Calculated properties

titanium arsenide in P63/mmc, #194
functional: r2SCAN+rVV10
net moment: 0.00 μB per atom

V2GdO4 in I41/amd, #141
functional: DFT-r2SCAN
bulk modulus: 178 GPa